r2SCAN+rVV10 gives the (0 1 1) TlPO4 surface (Cmcm) an ionisation energy of 8.15 eV.

r2SCAN predicts that the (1 0 0) CaSnI4 surface (C2/m) has an ionisation energy of 6.11 eV.